PBEsol on HSE06 geometries run on SiO2 on the polar faces of 4H-SiC, Si dangling bond (backed by three C) with P in place of the Si (charge +1; spin moment 1 μB; 0.9 Å into the 4H-SiC from the interface at the Si face (0001) of 4H-SiC; nearest its centre are P at 0.0 Å, C at 1.8 Å and C at 1.8 Å) in a stack (remark: atoms' shifts narrowly missed their lab check; one small model of the interface) finished: defect-induced O 1s core-level binding energy shift (initial-state approximation, mean of 2 atoms at 3.2 Å from the defect centre, lower-valued of 2 groups there) = 0.43 eV, defect-induced O 1s core-level binding energy shift (initial-state approximation, single atom at 3.2 Å from the defect centre, higher-valued of 2 groups there) = 0.55 eV, initial-state Si 2p XPS shift produced by the defect at a single atomic site 3.2 Å from its center = 0.56 eV, initial-state Si 2p XPS shift produced by the defect at a single atomic site 3.3 Å from its center = 0.63 eV, initial-state C 1s XPS shift produced by the defect at a single atomic site 3.5 Å from its center = 0.47 eV
PBEsol on HSE06 geometries run on amorphous InGa3Zn2O8 capped with amorphous Al2O3, N on O's site with added H (charge 0; 1.0 Å into the amorphous InGa3Zn2O8 from the interface; nearest its centre are H at 0.5 Å, N at 0.5 Å and Ga at 2.1 Å) in a stack (remark: atoms' shifts narrowly missed their lab check; one small model of the interface) finished: defect-induced O 1s XPS binding energy shift in the initial-state approximation for the one atom of the lower-valued of 2 types located 3.1 Å from the center of the defect = -0.16 eV, defect-induced O 1s core-level binding energy shift (initial-state approximation, single atom at 3.1 Å from the defect centre, higher-valued of 2 groups there) = 0.03 eV, initial-state Ga 2p XPS shift produced by the defect at a single atomic site 3.2 Å from its center = 0.02 eV, initial-state Al 2p XPS shift produced by the defect at a single atomic site 3.2 Å from its center = 0.04 eV, defect-induced O 1s XPS binding energy shift in the initial-state approximation for the one atom of the lower-valued of 2 types located 3.3 Å from the center of the defect = -0.08 eV, defect-induced O 1s core-level binding energy shift (initial-state approximation, single atom at 3.3 Å from the defect centre, higher-valued of 2 groups there) = 0.03 eV